bilayer of ZrSSe (S-Zr-Se from the bottom) on ZrSSe (Se-Zr-S from the bottom) in AcB CaB stacking, stacking listed bottom to top, anions in uppercase
functional: HSE06 on r2SCAN+rVV10 geometries
remark: not checked against measurements
site-averaged interlayer electrostatic potential difference φ_upper − φ_lower: 4.3 mV

bilayer WSi2N4 in the parallel AbBcBbA BcCaCcB configuration, 2 GPa out-of-plane compression, bottom-to-top site notation, anions capitalized
functional: rev-vdW-DF2 with spin-orbit coupling
remark: not checked against measurements
site-averaged interlayer electrostatic potential difference φ_upper − φ_lower: 199.8 mV

an antiparallel bilayer of Bi2SeTe2 in AbCaB CbAcB stacking, sites lettered from the bottom, anions in capitals
functional: HSE06 on r2SCAN+rVV10 geometries
remark: not checked against measurements
site-averaged interlayer electrostatic potential difference φ_upper − φ_lower: 37.7 mV